CdCl4Tl2 (#4) / r2SCAN+rVV10 / formation energy: -1.26 eV per atom
CdI2-type RhTe2 / r²SCAN / formation energy: -0.43 eV per atom
NeWS2 (P-6m2) / r2SCAN+D4 / formation energy: -0.68 eV per atom
GaGdZn (#187) / r²SCAN / formation energy: -0.60 eV per atom
Fe2NaO4 (#2) / r2SCAN+U / formation energy: -1.58 eV per atom
C-type Lu2O7Si2 / r²SCAN / formation energy: -3.48 eV per atom
Ti5Te2S2 (C2/m) / r2SCAN+rVV10 / formation energy: -1.13 eV per atom
Zr3Ga9H (Cm) / r²SCAN / formation energy: -0.35 eV per atom
AgLa3O5 (#6) / r²SCAN / formation energy: -3.07 eV per atom
Hf2N2Te (#71) / r2SCAN+rVV10 / formation energy: -1.68 eV per atom
C6La2Sr (#69) / r2SCAN+rVV10 / formation energy: -0.26 eV per atom
AcRhSi3 (I4mm) / r²SCAN / formation energy: -0.78 eV per atom
Ge9As (P3m1) / PBEsol / formation energy: 0.06 eV per atom
CsSrCl3 (Pnma) / r2SCAN+rVV10 / formation energy: -2.69 eV per atom
BaRhIrSb2 (I-4m2) / r2SCAN+rVV10 / formation energy: -0.66 eV per atom
B2Ir2Y (#70) / r²SCAN / formation energy: -0.84 eV per atom
La5Si3N9 (Cmce) / r²SCAN / formation energy: -1.59 eV per atom
CrAl6 (Cmcm) / r²SCAN / formation energy: -0.04 eV per atom
Pt2Re (#139) / PBE / formation energy: -0.14 eV per atom
Ba3Cd2O9Zn4 (#12) / r²SCAN / formation energy: -1.93 eV per atom
Ca5Pt2Sn (#140) / r²SCAN / formation energy: -0.87 eV per atom
BiKTe2 (#166) / r²SCAN / formation energy: -0.74 eV per atom
AsCuLaSb (#129) / PBEsol / formation energy: -0.84 eV per atom
cubic perovskite Cl3MgRb / r2SCAN+rVV10 / formation energy: -2.31 eV per atom